Calculated properties

According to r2SCAN+rVV10, one NH3 molecule in amorphous As2Se3 (at one cell's lowest site, centred 2.97 Å from the nearest atom of the undisturbed glass, closest contact N to As 2.64 Å, at rest) (remark: a learned potential made the glass) has a net molecular charge (Bader) of 0.06 e, a max. bond length (molecule) of 1.022 Å, a maximum displacement d_max of any glass atom of 0.30 Å and a strain energy of the glass network of 0.12 eV.